Computed values

At the r2SCAN+rVV10 level, the reaction O-SiH3* + N2O → O-SiH2(OH)* + N2 (oxidant's insertion; following O-H* + SiH3(NiPr2) → O-SiH3* + HNiPr2; the grafted Si is bonded to one O of the surface) on α-cristobalite SiO2(101) terminated by 4.9 non-geminal single silanol groups per nm² (1.63 nm² simulation cell) (remark: not checked against measurements) shows a transition-state energy relative to the adsorbed state of 2.05 eV, a transition state energy with respect to the isolated reactants of 1.76 eV, a ΔE‡_rev (adsorbed products) of 5.99 eV and an overall activation energy, largest rise from any state to a later one, with desorption included of 2.05 eV.

According to r2SCAN+rVV10, the reaction CH3(g) + H* → CH4(g) (abstraction by a radical) at a surface Si atom on hydrogen-terminated Si(110) surface (computational cell spanning 1.25 nm^2) (remark: this method missed its lab check on barriers) has a transition-state energy above the adsorbed reactants of 0.07 eV, an E_TS relative to the separated reactants of -0.04 eV, a ΔE‡_rev (adsorbed products → TS) of 1.24 eV and an overall activation energy (maximum energy increase from any state to any later state, including desorption) of 0.10 eV.